First-principles data

| Crystal | Symmetry | System | Theory | Ionization potential (IP) [eV] |
|---|---|---|---|---|
| (110)-oriented La4N2Se3 surface | C2/c | outermost layer LaN, subsurface Se, from the bulk band edges | HSE06 | 4.70 |